a-InGaO (In:Ga = 1:5), Ga atom (bonded to 4 O; 3.05 Å from the defect) at an O vacancy holding one H (charge +1; as H on metal; the missing O was bonded to 3 Ga; nearest metals Ga at 1.8 Å, Ga at 2.0 Å, Ga at 2.1 Å, Ga at 3.1 Å and Ga at 3.6 Å) / HSE06 on r²SCAN geometries (remark: such values missed their lab check; a learned potential made the glass) / quadrupole coupling C_Q of ⁷¹Ga: -15.3 MHz